ordered Si0.5Ge0.5 (No. 1) by r2SCAN meta-GGA => lattice parameter a 3.925 Å, lattice constant b 6.785 Å, c-axis length 11.77 Å
Sc8P3Te3S (No. 166) by HSE06 hybrid DFT => near-Fermi-level density of states (DOS, window half-width ≈ 0.4 eV) 0.384 states/eV per atom
Mg5Ni3O8 (No. 166), neutral Mg vacancy defect (site 2 of 3), pure-element reservoirs, 32-atom supercell by r2SCAN meta-GGA (remark: doubtful: two programs disagree under PBEsol) => formation energy E_f 7.54 eV
Ni2AuSn4 (No. 166) by PET-OMat-S (machine-learned potential) => heat of formation -0.22 eV atom⁻¹
FeCoNiAl (No. 216), neutral Ni-on-Al antisite, 32 atoms per supercell by r2SCAN meta-GGA => mean outward displacement of first-shell atoms from the defect site 0.011 Å, maximum host-atom displacement Δr_max 0.043 Å
ordered LaIn0.5Ga0.5 (No. 123), (110) surface, 8.0 Å thick by optB88-vdW => near-Fermi-level density of states (DOS, window half-width ≈ 0.2 eV) 1.079 states/eV per atom
La4AsTe3 (No. 139) by PET-MAD-S 1.6 (machine-learned potential) => elastic stiffness coefficient c44 12.37 GPa, VRH Poisson's ratio 0.309
In3Al2AsSb4 (No. 5), P substitutional on Sb (site 3 of 4), sublattice concentration 1/12 by r2SCAN meta-GGA => lattice parameter a 6.255 Å, lattice constant b 31.29 Å, c-axis length 4.414 Å, mean distance between the dopant and its 4 nearest neighbours 2.457 Å, volumetric strain based on volume per atom -2.352 %
Zn5S2SeTe2 (R3m), (11-20) surface, 6.0 Å film by DFT (PBEsol) => theoretical band gap 2.10 eV
MgHfRh4Zn2 (No. 123) by r2SCAN meta-GGA => near-Fermi-level density of states (DOS, window half-width ≈ 0.4 eV) 0.365 states/eV per atom
CaSc2In9 (No. 123), neutral Sc self-interstitial, pure-element reservoirs, 24-atom supercell by r2SCAN meta-GGA => formation energy E_f 1.76 eV
zirconium pentatelluride (No. 63), Br substitutional on Te (next to 4 Te and 2 Zr), sublattice concentration 1/30 by rev-vdW-DF2 => theoretical HOMO-LUMO energy gap ΔEHL 0.000 eV
Sr4S3 (No. 166) by PET-MAD-S 1.6 (machine-learned potential) => heat of formation -2.12 eV atom⁻¹
ordered Cd0.75Hg0.25Te (No. 156), (11-20) surface, 4.6 Å thick by DFT-LDA => VBM depth below vacuum 5.70 eV
ScHfRuCo (P4mm) by HSE06 hybrid DFT (remark: doubtful) => max. atomic spin moment ms 1.394 Bohr magnetons
Ta7V6 (R-3m), (10-11) surface, 12.9 Å film by HSE06 hybrid DFT => theoretical band gap 0.00 eV
MgCd2ZnS4 (No. 160), (11-20) surface, 6.0 Å thick by WC => conduction band minimum below the vacuum level 3.60 eV
ordered Cd0.4Zn0.6S (No. 8) by Stillinger-Weber (force field) => atomic volume 21.7 Å³/atom
ScPt2Zn2Ga2 (No. 166), (0001) surface, 6.9 Å thick by r2SCAN meta-GGA => surface energy 1.26 J/m2
Nb3Co8Al (No. 47) by DFT (PBEsol) => spin polarisation in the vicinity of the Fermi level -3.04 %, max. atomic spin moment ms 0.138 Bohr magnetons
Ru2Co3 (No. 12), (100) surface, 7.2 Å thick by r2SCAN+rVV10 (remark: doubtful: it includes the strain energy of another functional's geometry) => surface energy 3.03 J/m2
Ru2AlSi (No. 123), Pt substitutional on Ru, sublattice concentration 1/16 by HSE06 hybrid DFT (remark: doubtful) => substitutional energy -0.86 eV
YTi2Co2 (No. 139) by DFT (PBEsol) => atomic volume 16.3 Å³/atom
YZnPS (No. 166), two-dimensional (2D) nanosheet, 1 monolayer by DFT-LDA => reciprocal of the direction-averaged inverse hole effective mass 0.200 m₀